First-principles data

CCSD(T)//ωB97X-D3(BJ) run on gas-phase dissociation SbH2(OiPr) → SbH(OiPr) + H (remark: not checked against measurements) finished: bond dissociation energy at 0 K = 2.72 eV
ωB97M-V//ωB97X-D3(BJ) run on the gas-phase dissociation SiHF2Br → SiHF2 + Br (remark: not checked against measurements) finished: bond dissociation energy at 0 K = 4.21 eV
r2SCAN-D4//ωB97X-D3(BJ) run on dissociation of TaI2 into TaI and I in the gas phase (remark: not checked against measurements; includes a large, rough spin-orbit shift; a ground state's spin is unsure) finished: bond dissociation energy at 0 K = 3.95 eV
PBE0-D3(BJ)//ωB97X-D3(BJ) run on dissociation of SiH3(OAc) into SiH2(OAc) and H in the gas phase (remark: not checked against measurements) finished: bond dissociation energy at 0 K = 3.76 eV
PBE0-D3(BJ)//ωB97X-D3(BJ) run on gas-phase dissociation GeCl3(OtBu) → GeCl2(OtBu) + Cl (remark: not checked against measurements) finished: bond dissociation energy at 0 K = 3.79 eV
CCSD(T)//ωB97X-D3(BJ) run on dissociation of CoOF into CoF and O in the gas phase (remark: not checked against measurements; some of this molecule's thresholds have a large triples correction; a ground state's spin is unsure) finished: bond dissociation energy at 0 K = 4.74 eV
r2SCAN-D4//ωB97X-D3(BJ) run on dissociation of PtOF into PtF and O in the gas phase (remark: not checked against measurements; a ground state's spin is unsure) finished: bond dissociation energy at 0 K = 4.92 eV
ωB97M-V//ωB97X-D3(BJ) run on the gas-phase dissociation HfCl2I → HfCl2 + I (remark: not checked against measurements; includes a large, rough spin-orbit shift) finished: bond dissociation energy at 0 K = 3.42 eV
CCSD(T)//ωB97X-D3(BJ) run on gas-phase dissociation Ru(CNMe) → Ru + CNMe, CNMe: methyl isocyanide (remark: not checked against measurements; some of this molecule's thresholds have a large triples correction; an atom's spin-orbit lowering may be too small) finished: bond dissociation energy at 0 K = 1.76 eV
r2SCAN-D4//ωB97X-D3(BJ) run on dissociation of InH2(PH3) into InH(PH3) and H in the gas phase (remark: not checked against measurements) finished: bond dissociation energy at 0 K = 1.70 eV
B2GP-PLYP-D3(BJ)//ωB97X-D3(BJ) run on the gas-phase dissociation SiH(NMe2)3 → Si(NMe2)3 + H (remark: not checked against measurements) finished: bond dissociation energy at 0 K = 3.92 eV
CCSD(T)//ωB97X-D3(BJ) run on gas-phase dissociation ScCl2(OEt) → ScCl2 + OEt (remark: not checked against measurements; a structure keeps a stray imaginary mode) finished: bond dissociation energy at 0 K = 5.53 eV